Mo2Nb (Fmmm, no. 69), Ta on the Nb site, 8.33% Ta doping by PBE -> length of lattice vector a 3.202 angstrom, b-axis lattice constant 4.565 angstrom, c 13.52 angstrom, mean dopant-site bond length (CN = 8) 2.797 angstrom, ΔV/V (per-atom volumes) 0.040 %
titanium(III) nitride, C on the N site, substituted fraction x = 1/16 by r2SCAN -> length of lattice vector a 4.245 angstrom, mean dopant-site bond length (CN = 6) 2.103 angstrom, ΔV/V (per-atom volumes) 0.363 %